Relaxed structures from a DFT study of interstitial O near the interface of Al2O3 on Ge(001)

They can include metastable forms and reference structures, such as a clean host or a free molecule. Learned potentials proposed many of the starting structures, and made any amorphous part.

A periodic cell (Al52Ge96H4O91, charge -1, net moment 1 μB), relaxed in HSE06:
243
Lattice="11.3521 0 0 0 11.3521 0 0.9681 0.4424 29.8057" pbc="T T T"
Ge 6.488 8.55 0.326
Ge 4.432 4.285 0.45
Ge 7.459 1.588 0.633
Ge 2.243 2.078 0.654
Ge 0.988 6.538 0.814
Ge 9.732 9.704 0.829
Ge 10.459 4.913 0.858
Ge 3.052 5.748 1.928
Ge 5.976 2.997 1.97
Ge 0.251 3.08 2.025
Ge 8.607 6.081 2
Ge 8.703 0.109 2.139
Ge 0.085 8.409 2.103
Ge 3.885 10.881 2.131
Ge 5.59 8.967 2.545
Ge 1.751 9.938 3.245
Ge 10.274 1.51 3.409
Ge 7.421 4.424 3.393
Ge 4.701 1.46 3.452
Ge 1.782 4.306 3.505
Ge 4.432 7.07 3.515
Ge 10.128 7.081 3.653
Ge 7.445 10.057 3.695
Ge 8.811 2.931 4.828
Ge 0.391 11.421 4.766
Ge 3.193 2.842 4.854
Ge 0.351 5.726 4.931
Ge 5.978 5.726 4.882
Ge 3.036 8.556 4.882
Ge 6.053 0.166 5.035
Ge 8.843 8.582 5.034
Ge 1.748 1.473 6.284
Ge 4.575 4.298 6.295
Ge 10.24 4.318 6.283
Ge 7.35 7.174 6.349
Ge 4.534 10.014 6.257
Ge 10.309 10.053 6.3
Ge 7.48 1.563 6.398
Ge 1.691 7.161 6.377
Ge 0.307 2.908 7.693
Ge 3.164 5.734 7.717
Ge 8.826 5.749 7.704
Ge 5.944 8.625 7.72
Ge 3.158 11.416 7.711
Ge 8.895 11.455 7.75
Ge 5.999 2.946 7.762
Ge 0.293 8.607 7.759
Ge 4.576 1.491 9.147
Ge 1.723 4.332 9.133
Ge 7.434 4.355 9.149
Ge 4.558 7.185 9.125
Ge 1.735 10.023 9.129
Ge 7.412 10.03 9.127
Ge 10.282 1.522 9.168
Ge 10.214 7.174 9.162
Ge 6.019 5.801 10.507
Ge 3.126 8.595 10.524
Ge 0.361 11.459 10.544
Ge 3.111 2.884 10.553
Ge 8.835 2.927 10.564
Ge 11.671 5.767 10.569
Ge 8.795 8.601 10.573
Ge 6.034 11.469 10.576
Ge 4.583 4.359 11.839
Ge 4.537 10.033 11.898
Ge 10.251 10.078 11.904
Ge 7.46 1.529 12.04
Ge 10.276 4.307 11.98
Ge 1.716 7.235 11.996
Ge 7.368 7.18 12.005
Ge 1.714 1.484 12.052
Ge 5.958 3.014 13.327
Ge 3.197 5.744 13.271
Ge 5.888 8.637 13.338
Ge 8.856 5.744 13.351
Ge 11.646 8.738 13.373
Ge 3.175 11.394 13.418
Ge 8.978 11.482 13.433
Ge 11.574 2.832 13.487
Ge 7.377 10.07 14.618
Ge 4.674 1.469 14.745
Ge 1.821 4.287 14.657
Ge 10.212 7.281 14.704
Ge 7.468 4.302 14.794
Ge 4.489 7.175 14.774
Ge 1.669 10.128 14.933
Ge 10.148 1.591 15.165
Ge 11.792 5.866 15.85
Ge 6.485 0.484 15.99
Ge 6.282 6.04 16.007
Ge 8.575 8.554 16.041
Ge 3.124 2.768 16.114
Ge 2.801 8.338 16.168
Ge 7.966 2.46 16.37
Ge 0.597 0.419 16.567
O 7.478 7.227 16.682
O 1.521 7.048 16.832
H 11.073 5.187 17.03
O 1.786 1.89 17.092
O 6.391 3.138 17.374
O 9.12 9.478 17.385
H 5.985 11.497 17.38
O 3.61 9.106 17.473
O 3.592 3.534 17.649
O 5.798 5.839 17.731
O 8.727 2.334 18.049
O 11.727 10.978 18.079
O 6.496 9.142 18.202
Al 5.267 4.211 18.398
Al 1.861 3.143 18.571
Al 1.006 6.749 18.591
Al 6.617 7.341 18.553
Al 4.805 9.165 18.692
O 1.703 5.083 18.808
Al 7.066 2.406 18.962
O 11.43 3.056 18.976
Al 8.371 9.356 18.988
O 5.806 1.261 19.196
O 1.278 8.316 19.189
O 10.767 6.199 19.328
O 8.159 7.565 19.391
Al 11.714 9.771 19.381
Al 9.883 2.219 19.532
O 5.078 7.672 19.58
O 6.617 3.937 19.73
O 4.381 4.769 19.822
O 10.082 9.154 19.834
O 4.477 10.391 19.918
Al 11.221 4.572 20.025
O 7.732 10.651 20.031
O 2.507 3.01 20.22
Al 6.049 11.284 20.199
O 8.127 1.884 20.328
Al 2.727 4.923 20.329
Al 9.808 7.429 20.328
O 10.282 0.696 20.548
O 9.781 3.737 20.664
O 1.378 10.693 20.686
Al 5.639 4.424 21.131
O 2.974 6.572 21.078
Al 3.117 10.476 21.079
Al 8.553 0.317 21.338
O 1.078 4.965 21.273
Al 4.547 7.5 21.276
Al 11.639 0.436 21.645
Al 8.412 3.123 21.583
O 5.671 6.122 21.688
O 11.183 7.375 21.713
O 8.796 6.982 21.814
Al 2.745 2.385 21.863
Al 1.412 6.612 21.916
O 3.475 0.655 21.993
O 4.581 3.294 22.047
O 3.524 8.997 21.999
O 6.295 11.529 21.964
O 6.259 8.504 22.082
O 0.989 1.89 22.306
O 7.274 4.219 22.316
Al 7.091 6.973 22.271
O 8.83 1.681 22.549
O 8.512 10.335 22.653
Al 4.938 0.605 23.032
Al 10.056 7.112 23.054
Al 6.775 9.852 23.093
O 11.299 10.873 23.145
O 2.596 3.245 23.48
O 1.729 6.707 23.573
Al 4.317 3.456 23.794
Al 3.868 9.083 23.759
O 5.134 10.382 23.826
O 7.418 6.435 23.933
Al 9.772 10.25 23.936
Al 0.909 2.708 24.025
Al 7.125 4.588 24.082
O 10.408 5.797 24.219
O 10.018 8.468 24.174
O 4.857 1.827 24.284
Al 8.904 1.86 24.26
O 4.44 7.588 24.323
O 10.329 2.923 24.376
O 7.405 2.774 24.53
O 5.311 4.776 24.494
O 2.617 10.044 24.645
Al 1.061 10.905 24.561
Al 12.151 5.936 24.719
O 7.142 9.095 24.794
O 9.096 11.591 24.938
O 1.322 1.24 25.02
O 0.902 4.249 25.162
Al 9.958 4.409 25.368
Al 4.887 6.346 25.399
Al 7.655 7.454 25.364
O 8.183 4.715 25.642
O 11.266 10.053 25.606
Al 10.729 8.262 25.941
Al 5.218 1.478 26.025
O 6.625 0.394 26.137
O 12.033 7.007 26.116
Al 6.471 9.99 26.243
Al 7.354 3.233 26.295
O 3.736 0.623 26.435
O 6.327 6.859 26.422
O 9.065 7.596 26.408
Al 3.277 10.181 26.38
Al 2.122 1.469 26.685
O 2.78 3.122 26.666
O 3.75 5.914 26.682
Al 8.48 11.687 26.664
O 8.601 2.155 26.819
O 5.719 2.974 26.773
Al 0.925 3.867 26.947
O 4.912 9.605 26.88
O 10.475 4.065 27.017
O 2.764 8.547 26.961
O 8.058 9.979 27.12
Al 2.119 6.886 27.278
O 1.721 11.042 27.268
O 11.981 2.193 27.475
Al 11.302 10.557 27.464
O 10.046 0.41 27.558
Al 3.425 4.414 27.608
O 10.728 8.887 27.667
Al 10.187 2.286 27.753
O 1.758 5.142 27.839
Al 8.993 8.681 27.903
Al 6.323 6.799 28.222
Al 3.855 8.639 28.437
H 4.858 0.807 28.515
O 7.744 7.743 28.834
O 6.387 5.196 28.903
O 2.382 7.45 28.984
O 5.053 7.575 29.033
Al 2.135 11.113 29.057
H 11.042 4.993 29.24
O 6.408 10.052 29.209
O 2.544 1.423 29.283
O 3.977 3.909 29.295
O 11.781 10.719 29.33
O 7.222 1.211 29.443
O 9.683 2.637 29.415
O 3.414 10.05 29.367
Ge 5.721 11.611 29.621
O 9.219 9.477 29.738

A periodic cell (Al52Ge96H4O91, charge -2), relaxed in HSE06:
243
Lattice="11.3521 0 0 0 11.3521 0 0.9681 0.4424 29.8057" pbc="T T T"
Ge 5.703 8.348 0.105
Ge 4.396 4.224 0.494
Ge 7.516 1.595 0.655
Ge 2.308 2.029 0.673
Ge 1.035 6.51 0.843
Ge 9.749 9.66 0.777
Ge 10.428 4.928 0.908
Ge 0.249 2.997 1.884
Ge 8.532 6.172 1.924
Ge 6.023 3.004 1.987
Ge 3.037 5.677 2.015
Ge 8.758 0.071 2.106
Ge 0.115 8.42 2.068
Ge 3.892 10.884 2.131
Ge 5.504 8.933 2.47
Ge 1.745 9.944 3.234
Ge 4.718 1.455 3.439
Ge 10.267 1.532 3.388
Ge 7.475 4.458 3.388
Ge 1.709 4.204 3.479
Ge 4.415 7.052 3.544
Ge 10.13 7.061 3.589
Ge 7.426 10.005 3.573
Ge 0.372 0.077 4.742
Ge 3.186 2.817 4.833
Ge 8.807 2.912 4.819
Ge 0.333 5.691 4.885
Ge 5.988 5.715 4.876
Ge 3.019 8.556 4.879
Ge 6.063 0.11 4.979
Ge 8.832 8.563 4.965
Ge 4.533 10.001 6.243
Ge 1.744 1.455 6.273
Ge 4.564 4.287 6.27
Ge 10.232 4.304 6.271
Ge 1.661 7.14 6.343
Ge 7.355 7.174 6.329
Ge 10.28 10.047 6.256
Ge 7.468 1.527 6.359
Ge 0.306 2.902 7.679
Ge 5.987 2.92 7.728
Ge 3.15 5.727 7.691
Ge 8.823 5.742 7.688
Ge 0.265 8.594 7.722
Ge 5.945 8.619 7.705
Ge 3.154 11.403 7.699
Ge 8.888 11.445 7.73
Ge 4.568 1.482 9.136
Ge 10.278 1.513 9.149
Ge 1.719 4.326 9.121
Ge 7.424 4.337 9.12
Ge 4.551 7.174 9.102
Ge 1.719 10.004 9.101
Ge 7.407 10.025 9.118
Ge 10.204 7.166 9.15
Ge 3.107 2.879 10.544
Ge 8.829 2.92 10.546
Ge 6.012 5.786 10.486
Ge 3.117 8.585 10.506
Ge 0.356 11.448 10.526
Ge 11.666 5.763 10.559
Ge 8.789 8.595 10.565
Ge 6.028 11.464 10.567
Ge 4.579 4.353 11.832
Ge 4.526 10.027 11.886
Ge 10.248 10.072 11.896
Ge 1.707 1.476 12.04
Ge 7.456 1.526 12.031
Ge 10.268 4.302 11.969
Ge 1.712 7.23 11.988
Ge 7.359 7.17 11.991
Ge 5.956 3.014 13.323
Ge 3.194 5.741 13.266
Ge 8.848 5.74 13.344
Ge 5.882 8.631 13.327
Ge 11.644 8.735 13.369
Ge 3.17 11.392 13.411
Ge 8.976 11.479 13.424
Ge 11.568 2.828 13.479
Ge 7.371 10.068 14.609
Ge 4.669 1.469 14.741
Ge 1.815 4.286 14.654
Ge 10.205 7.28 14.699
Ge 7.465 4.3 14.796
Ge 4.486 7.172 14.771
Ge 1.668 10.127 14.932
Ge 10.145 1.586 15.161
Ge 11.788 5.868 15.848
Ge 6.482 0.484 15.985
Ge 6.28 6.041 16.01
Ge 8.571 8.557 16.039
Ge 3.123 2.772 16.116
Ge 2.803 8.339 16.169
Ge 7.97 2.457 16.373
Ge 0.596 0.419 16.57
O 7.474 7.232 16.687
O 1.515 7.051 16.835
H 11.071 5.19 17.031
O 1.786 1.894 17.1
O 6.396 3.147 17.383
O 9.117 9.481 17.385
H 5.98 11.482 17.37
O 3.611 9.098 17.482
O 3.594 3.538 17.653
O 5.796 5.845 17.737
O 8.729 2.333 18.058
O 11.73 10.979 18.084
O 6.497 9.147 18.209
Al 5.268 4.216 18.405
Al 1.862 3.146 18.575
Al 1.005 6.752 18.592
Al 6.619 7.347 18.555
Al 4.807 9.17 18.701
O 1.705 5.088 18.811
Al 7.07 2.413 18.97
O 11.431 3.058 18.986
Al 8.375 9.362 18.993
O 5.813 1.263 19.194
O 1.278 8.316 19.197
O 10.767 6.203 19.335
O 8.162 7.57 19.392
Al 11.718 9.775 19.388
Al 9.882 2.218 19.546
O 5.084 7.68 19.594
O 6.619 3.945 19.737
O 4.384 4.778 19.831
O 10.085 9.156 19.836
O 4.482 10.399 19.923
Al 11.22 4.575 20.032
O 7.738 10.652 20.042
O 2.512 3.017 20.225
Al 6.057 11.291 20.203
O 8.127 1.892 20.341
Al 2.727 4.93 20.334
Al 9.808 7.434 20.335
O 10.279 0.699 20.563
O 9.782 3.742 20.673
O 1.381 10.7 20.693
Al 5.644 4.435 21.14
O 2.973 6.579 21.083
Al 3.122 10.486 21.085
O 1.078 4.973 21.276
Al 4.544 7.506 21.288
Al 8.536 0.32 21.368
Al 8.416 3.129 21.598
Al 11.638 0.44 21.657
O 5.673 6.133 21.702
O 11.178 7.385 21.724
O 8.795 6.985 21.815
Al 2.75 2.389 21.867
Al 1.409 6.619 21.921
O 3.488 0.665 21.993
O 3.527 9.004 22
O 6.318 11.561 21.962
O 4.597 3.295 22.053
O 6.272 8.516 22.108
O 0.997 1.896 22.31
O 7.283 4.239 22.324
Al 7.094 6.983 22.288
O 8.834 1.69 22.564
O 8.517 10.342 22.688
Al 4.957 0.622 23.028
Al 10.046 7.122 23.065
Al 6.789 9.848 23.141
O 11.306 10.882 23.156
O 2.608 3.253 23.478
O 1.731 6.714 23.575
Al 4.327 3.456 23.801
Al 3.873 9.099 23.762
O 5.137 10.395 23.812
Al 0.922 2.717 24.035
O 7.434 6.457 23.952
Al 9.79 10.257 23.981
Al 7.133 4.606 24.093
O 10.406 5.803 24.219
O 9.982 8.462 24.201
O 4.873 1.832 24.291
Al 8.913 1.871 24.276
O 4.425 7.592 24.313
O 10.338 2.934 24.377
O 7.414 2.79 24.53
O 5.314 4.788 24.49
O 2.616 10.05 24.647
Al 1.062 10.925 24.582
Al 12.146 5.955 24.725
O 7.134 9.112 24.842
O 1.344 1.258 25.03
O 9.094 11.606 24.953
O 0.912 4.265 25.149
Al 9.96 4.419 25.369
Al 4.888 6.354 25.384
Al 7.699 7.484 25.391
O 11.239 10.071 25.593
O 8.185 4.727 25.651
Al 5.234 1.484 26.038
Al 10.703 8.268 25.985
O 12.035 7.024 26.118
O 6.631 0.394 26.177
Al 7.37 3.236 26.297
Al 6.493 9.995 26.333
O 3.758 0.626 26.442
O 6.329 6.857 26.399
Al 3.266 10.198 26.38
O 9.069 7.611 26.481
Al 2.151 1.496 26.724
O 2.801 3.155 26.653
O 3.797 5.96 26.725
Al 8.503 11.695 26.689
O 8.624 2.168 26.81
O 5.737 2.987 26.768
Al 0.929 3.887 26.934
O 4.89 9.549 26.855
O 10.482 4.087 27.01
O 2.714 8.577 26.998
O 8.109 9.99 27.147
O 1.735 11.056 27.243
Al 2.119 6.9 27.291
O 11.992 2.221 27.461
Al 11.322 10.575 27.488
O 10.072 0.437 27.565
Al 3.421 4.443 27.627
O 10.777 8.901 27.675
Al 10.206 2.306 27.761
O 1.751 5.173 27.804
Al 9.04 8.756 28.079
Al 6.367 6.743 28.158
Al 3.839 8.665 28.43
H 4.841 1.049 28.594
O 7.689 7.764 28.799
O 6.29 5.218 28.914
O 2.606 7.343 29.006
O 6.335 10.236 29.015
O 5.264 7.804 29.109
Al 2.161 11.147 29.051
O 2.575 1.452 29.2
O 3.947 3.966 29.291
H 11.102 5.061 29.252
O 11.826 10.752 29.318
O 7.253 1.298 29.43
O 9.707 2.677 29.414
O 3.415 10.053 29.373
Ge 5.725 11.769 29.643
O 9.329 9.418 29.765

A periodic cell (Al52Ge96H4O91, charge -2), relaxed in HSE06:
243
Lattice="11.3521 0 0 0 11.3521 0 0.9681 0.4424 29.8057" pbc="T T T"
Ge 4.426 4.281 0.43
Ge 6.505 8.53 0.356
Ge 7.459 1.579 0.646
Ge 2.357 2.013 0.623
Ge 0.954 6.496 0.844
Ge 9.738 9.702 0.844
Ge 10.39 4.893 0.935
Ge 0.277 2.985 1.874
Ge 3.038 5.711 1.934
Ge 5.972 3.006 1.959
Ge 8.53 6.157 1.972
Ge 0.088 8.398 2.112
Ge 8.707 0.104 2.159
Ge 3.92 10.841 2.152
Ge 5.579 8.944 2.573
Ge 1.755 9.937 3.239
Ge 4.708 1.448 3.438
Ge 10.288 1.539 3.389
Ge 1.736 4.231 3.449
Ge 7.438 4.431 3.381
Ge 4.421 7.035 3.516
Ge 10.108 7.061 3.641
Ge 7.448 10.035 3.698
Ge 0.381 0.073 4.748
Ge 3.182 2.827 4.825
Ge 8.815 2.919 4.814
Ge 0.35 5.687 4.885
Ge 5.976 5.703 4.877
Ge 3.034 8.543 4.872
Ge 6.055 0.155 5.027
Ge 8.85 8.568 5.038
Ge 4.533 10.003 6.249
Ge 1.747 1.462 6.272
Ge 4.561 4.282 6.281
Ge 10.24 4.308 6.27
Ge 1.675 7.138 6.346
Ge 7.343 7.162 6.342
Ge 10.309 10.054 6.291
Ge 7.478 1.558 6.384
Ge 0.306 2.901 7.683
Ge 3.153 5.725 7.7
Ge 8.826 5.739 7.693
Ge 0.29 8.593 7.74
Ge 5.941 8.618 7.714
Ge 3.155 11.407 7.702
Ge 8.893 11.454 7.741
Ge 5.992 2.936 7.75
Ge 4.573 1.482 9.14
Ge 1.72 4.325 9.126
Ge 7.431 4.346 9.137
Ge 4.551 7.175 9.113
Ge 1.732 10.009 9.117
Ge 7.41 10.026 9.119
Ge 10.282 1.517 9.161
Ge 10.211 7.167 9.152
Ge 3.111 2.879 10.547
Ge 6.016 5.793 10.497
Ge 3.124 8.587 10.518
Ge 0.361 11.449 10.534
Ge 8.833 2.922 10.557
Ge 11.669 5.762 10.563
Ge 8.794 8.597 10.565
Ge 6.032 11.463 10.572
Ge 4.583 4.354 11.835
Ge 4.534 10.028 11.893
Ge 10.25 10.072 11.899
Ge 1.712 1.478 12.045
Ge 7.459 1.526 12.036
Ge 10.273 4.304 11.976
Ge 1.714 7.23 11.992
Ge 7.365 7.176 11.996
Ge 5.958 3.013 13.326
Ge 3.197 5.741 13.268
Ge 8.853 5.743 13.347
Ge 5.888 8.633 13.334
Ge 11.646 8.734 13.372
Ge 3.174 11.392 13.415
Ge 8.979 11.479 13.428
Ge 11.574 2.828 13.482
Ge 7.376 10.069 14.614
Ge 4.674 1.468 14.744
Ge 1.82 4.285 14.656
Ge 10.209 7.279 14.704
Ge 7.468 4.302 14.795
Ge 4.49 7.172 14.773
Ge 1.669 10.127 14.932
Ge 10.15 1.587 15.162
Ge 11.793 5.866 15.85
Ge 6.487 0.485 15.987
Ge 6.282 6.04 16.01
Ge 8.574 8.555 16.04
Ge 3.125 2.769 16.116
Ge 2.804 8.339 16.167
Ge 7.974 2.459 16.369
Ge 0.599 0.419 16.57
O 7.476 7.232 16.686
O 1.521 7.05 16.834
H 11.077 5.187 17.032
O 1.789 1.891 17.099
O 6.397 3.145 17.377
O 9.119 9.482 17.384
H 5.99 11.492 17.376
O 3.612 9.107 17.476
O 3.595 3.535 17.653
O 5.798 5.843 17.736
O 8.733 2.336 18.052
O 11.729 10.981 18.083
O 6.495 9.148 18.207
Al 5.27 4.213 18.403
Al 1.866 3.146 18.576
Al 1.009 6.753 18.592
Al 6.616 7.347 18.556
Al 4.805 9.17 18.698
O 1.708 5.088 18.809
Al 7.072 2.412 18.964
O 11.434 3.06 18.981
Al 8.375 9.361 18.99
O 5.814 1.264 19.193
O 1.28 8.319 19.191
O 10.77 6.202 19.328
O 8.162 7.569 19.389
Al 11.719 9.776 19.387
Al 9.887 2.221 19.541
O 5.078 7.678 19.587
O 6.618 3.941 19.733
O 4.384 4.772 19.827
O 10.086 9.157 19.833
O 4.48 10.399 19.922
Al 11.223 4.577 20.029
O 7.739 10.657 20.032
O 2.511 3.015 20.227
Al 6.056 11.29 20.199
O 8.133 1.891 20.332
Al 2.73 4.929 20.334
Al 9.811 7.433 20.329
O 10.287 0.701 20.558
O 9.784 3.743 20.668
O 1.383 10.699 20.692
Al 5.643 4.429 21.138
O 2.977 6.579 21.081
Al 3.123 10.485 21.088
O 1.081 4.972 21.273
Al 4.55 7.51 21.288
Al 8.549 0.323 21.351
Al 8.417 3.128 21.592
Al 11.644 0.442 21.658
O 5.675 6.13 21.688
O 11.184 7.38 21.712
O 8.799 6.986 21.81
Al 2.749 2.393 21.873
Al 1.414 6.618 21.919
O 3.486 0.665 21.994
O 3.528 9.006 22.005
O 6.311 11.55 21.959
O 4.586 3.3 22.056
O 6.27 8.512 22.075
O 0.997 1.896 22.316
O 7.276 4.229 22.314
Al 7.095 6.98 22.271
O 8.832 1.687 22.556
O 8.523 10.341 22.66
Al 4.952 0.618 23.031
Al 10.056 7.118 23.055
Al 6.788 9.851 23.1
O 11.313 10.884 23.158
O 2.6 3.255 23.487
O 1.73 6.709 23.574
Al 4.32 3.46 23.808
Al 3.874 9.097 23.771
O 5.145 10.39 23.81
O 7.424 6.443 23.93
Al 0.918 2.71 24.047
Al 9.787 10.259 23.953
Al 7.124 4.598 24.084
O 10.406 5.801 24.211
O 10.021 8.473 24.172
O 4.859 1.829 24.29
Al 8.904 1.868 24.271
O 4.447 7.589 24.3
O 10.331 2.927 24.376
O 7.405 2.787 24.524
O 5.312 4.787 24.494
Al 1.07 10.922 24.588
Al 12.147 5.944 24.721
O 2.621 10.048 24.659
O 7.149 9.096 24.789
O 9.094 11.598 24.94
O 1.333 1.252 25.047
O 0.892 4.258 25.162
Al 9.959 4.413 25.366
Al 4.877 6.36 25.4
Al 7.651 7.455 25.37
O 8.182 4.725 25.637
O 11.249 10.066 25.604
Al 10.719 8.274 25.944
Al 5.218 1.477 26.038
O 6.632 0.4 26.132
O 12.022 7.024 26.107
Al 6.477 9.996 26.24
Al 7.355 3.243 26.294
O 6.321 6.861 26.419
O 9.061 7.604 26.409
Al 3.283 10.183 26.402
O 3.737 0.629 26.454
O 2.766 3.144 26.665
O 3.721 5.932 26.662
Al 8.478 11.694 26.67
Al 2.134 1.482 26.754
O 8.605 2.163 26.805
O 5.725 2.976 26.766
O 4.916 9.603 26.832
Al 0.912 3.872 26.951
O 10.464 4.075 27.015
O 2.751 8.552 26.989
O 8.062 9.984 27.116
Al 2.091 6.895 27.286
O 1.713 11.034 27.266
O 11.964 2.204 27.48
Al 11.297 10.567 27.48
O 10.039 0.418 27.564
Al 3.398 4.444 27.608
O 10.725 8.895 27.668
Al 10.179 2.295 27.762
O 1.728 5.161 27.826
Al 8.989 8.69 27.915
Al 6.321 6.805 28.226
H 4.876 0.776 28.545
Al 3.787 8.6 28.498
O 7.743 7.744 28.832
O 6.416 5.208 28.907
O 2.346 7.432 29.006
O 5.029 7.557 29.022
Al 2.135 11.125 29.06
O 2.577 1.432 29.174
O 6.421 10.023 29.225
O 3.98 3.973 29.255
H 11.044 5.053 29.277
O 11.778 10.733 29.338
O 7.247 1.183 29.439
O 9.672 2.639 29.419
O 3.39 10.038 29.389
O 9.226 9.477 29.739
Ge 5.745 11.587 29.652
